Calculated properties

1. CdZnGe2P4 in I-4, no. 82, temperature: 300: r²SCAN+rVV10 largest eigenvalue of κ_lat (r2SCAN, phonon BTE, T = 300 K) 20.50 W/m-K, average lattice thermal conductivity κL at 300 K without isotope scattering (Boltzmann transport equation, r2SCAN) 21.50 W/m-K, four-phonon scattering fraction for heat-carrying modes at 300 K from the Boltzmann transport equation with r2SCAN 9.6 %, cutoff MFP giving half of the total lattice thermal conductivity at 300 K by the BTE with the r2SCAN meta-GGA 376.5 nm, a-axis lattice thermal conductivity at 300 K (r2SCAN, phonon BTE) 20.50 W/m-K, κph(300 K) parallel to b from the Peierls–Boltzmann equation at the r²SCAN level 20.50 W/m-K